Computed values

zinc-blende AlAs, (110) in-plane biaxial strain of -1.6% by DFT-r2SCAN (remark: doubtful: the result may have an error that comes from the set-up or the analysis) -> effective mass of electrons 0.32 m0; vs lab value: unstrained AlAs (F-43m): electron mass 0.71 m_e (density-of-states, X minimum)
Cd1 Pb1 Se2 in R3m by DFT-PBE -> formation energy -0.49 eV atom⁻¹
Ag2 Ba1 Te4 Zr1 in Cmm2, uniaxially strained by +0.5% along [010] by B3LYP -> computed min. direct gap 2.696 eV
Ge2 Si2 Ta1 Zr3 in Pm by DFT-PBE -> crystallographic density D_x 7.696 g/cc, mean nearest-neighbor separation 2.631 Å, cell length a 5.301 Å, lattice constant b 3.853 Å, c-axis length 6.932 Å, angle between the a and c axes of the conventional cell 90.79 °
Ag1 Au1 S1 in Cmcm by DFT (LDA) (remark: doubtful: the gap is so narrow that the bands may be inverted) -> hole effective mass (harmonic mean over directions) 0.420 m0
Hf1 O4 Zr1 in R-3m, P = 3 GPa by HSE06@PBE -> computed band-gap energy 5.51 eV
PtNi3SiGe3 in Pm, -0.8% uniaxial strain along [001] by DFT-PBE -> maximum first-shell bond length around platinum 2.887 Å, mean transverse strain ε_trans 0.252 %
Hg3 Se1 Te2 in C222 by DFT (LDA) -> volume 28.0 Å^3/atom